Q: What does DFT (PBE) give for a (010) slab of AlTaN₂O (Cc) (d_slab = 6.1 Å)?
A: The ionization energy is 4.99 eV.

Task: estimate the DFT (PBE) result for the (110) surface of Cs2CaZnBr6 (Fm-3m) (15.7 Å film).
Answer: surface energy γ 0.19 J/m2